Calculations on V_N in orthorhombic BeSiN2 (No. 33) with the study of a defect in DD-RSH-CAM (with r2SCAN's lattice and size correction) yield a DD-RSH-CAM depth of the anion-vacancy donor level below the CBM of 2.25 eV, a defect acceptor level above the VBM (DD-RSH-CAM) of 5.65 eV and a deepest defect level from the nearest band edge (DD-RSH-CAM) of 2.25 eV.
With DFT-HSE06, we obtain for KBiTiO4 (No. 14) a computed band gap of 3.80 eV.